Simulation summary

Calculations on the band of the Si-Si stretch of Si bonded to C, two Cl and Si (mixed with the symmetric Si-Cl stretch of Cl bonded to Si; motion of the slab's own bonds; one mode per cell) at the reacting site after the step Si-H* + Si(nPr)Cl3 → Si-Si(nPr)Cl2* + HCl on Si(100)-(2×1) with the dangling bond of each dimer atom saturated by H (1.2 nm² surface cell) with rev-vdW-DF2 (remark: the product may have lower forms) yield a harmonic normal-mode frequency of 429 cm⁻¹.